We ran PBE0-D3(BJ) on the gas-phase reaction ZrH2 → ZrH + H (remark: a ground state's spin is unsure) and found that its d$_{reactant}$(Zr-H), leaving ligand is 1.859 Å, its total bond order to the leaving ligand (Wiberg-Mayer analysis) is 0.89, its relaxed force constant of the cleaved bond, before cleavage is 153 N/m, its Bader fragment charge of the leaving ligand before dissociation is -0.57 e and its vertical electronic dissociation energy (unrelaxed fragments) is 291 kJ/mol.